{"compound": "grain boundary diffusion of Cu along the Σ3(112)[1-10] symmetric tilt boundary of fcc Al", "method": "DFT (r2SCAN)", "remark": "this method missed its lab check", "energy of the substitutional Cu above the most stable state of Cu there [eV]": 0.00, "energy of the pair of substitutional Cu and a vacancy on Al sites above the most stable state of Cu there [eV]": 0.39, "energy of the Cu interstitial or interstitialcy above the most stable state of Cu there [eV]": 0.04}
{"compound": "Cu diffusion along the (21-31) twin boundary in hcp Ru", "method": "DFT (r2SCAN)", "remark": "this method missed its lab check", "energy of the substitutional Cu above the most stable state of Cu there [eV]": 0.00, "energy of the pair of substitutional Cu and a vacancy on Ru sites above the most stable state of Cu there [eV]": 1.39, "energy of the Cu interstitial or interstitialcy above the most stable state of Cu there [eV]": 1.20}